vacancy-compensated Sr-doped Pca2₁ HfO2, Sr on 6.25% of cation sites and vacancies on 3.12% of O sites, film constrained in plane to the (001) net of the polar phase, biaxially strained by 0%, own lowest-energy orientation, alloy modeled by one Hf30Sr2O62 SQS
functional: r²SCAN+rVV10
mean Bader charge of Sr: 1.59 e
mean Bader charge of Hf: 2.72 e
mean Bader charge of O: -1.37 e